Formula; Space group; System; Method; Remark; Result
rock-salt lead monoselenide(001) surface; -; 9.3-Å-thick slab; r2SCAN; -; surface energy γ 0.28 J/m^2
ordered Ta1.5Nb0.5CrN3; P3; -; PBEsol; doubtful; largest single-site spin moment (m_max) 1.434 μ_B